First-principles data

We ran r2SCAN with HSE06 band edges on Pt incorporated on the Ge sublattice in GeSi3 in P-4m2, no. 115 (ordered alloy) (remark: such peaks were too low in GaN; this method missed its lab check on levels) and found that its emission peak if radiative (electron capture at charge +1) is 0.53 eV.
When N-terminated B1 TaN(111) in contact with fcc rhodium (111) (written bottom/top, 3:4 surface unit cells matched, mismatch strain up to 0.1%, each crystal twisted by 30° from the previous one (close-packed rows)) is calculated with PBEsol + SOC + Landauer transport (remark: the same calculation in r2SCAN missed its lab check on sharp joins of pure metals; an idealized interface; a lower structure may exist), the specific resistance is 1.79 fΩ m², the mean electron reflection probability (incident from the lower TaN) is 73.0 %, the mean electron reflection probability (incident from the upper Rh) is 80.2 % and the Landauer conductance per area is 0.4272 ×10¹⁵ S/m².